First-principles data

Compound; Symmetry; Theory; Remark; Electron effective mass [electron masses]
C10H6P4O4; Fmmm; rVV10; doubtful: the gap is so narrow that the bands may be inverted; 0.16